[DFT-r2SCAN] magnesium plumbide (Fm-3m, cubic), (110) face, slab thickness = 14.7 Å (remark: doubtful: the gap is so narrow that the bands may be crossed or inverted): computed smallest direct gap = 0.015 eV